Simulation summary

decomposition of surface-bound CH3OH to surface-bound CH2OH and H on Mo(321) with 3.6 coadsorbed N(CH3)2 per nm², 1.11 nm² surface supercell by harmonic transition-state theory on r2SCAN+rVV10//rev-vdW-DF2 (remark: the same calculation in rev-vdW-DF2 missed its lab check on clean surfaces' barriers) => log10 of the forward rate constant in s⁻¹ at 200 °C 4.7, log10 of the forward rate constant in s⁻¹ at 300 °C 6.1, log10 of the forward rate constant in s⁻¹ at 400 °C 7.1, log10 of the reverse reaction rate per site in s⁻¹ at unit coverages and 300 °C 2.0, base-10 logarithm of the reaction probability per incident gas molecule at 300 °C, if not blocked by the layer -6.8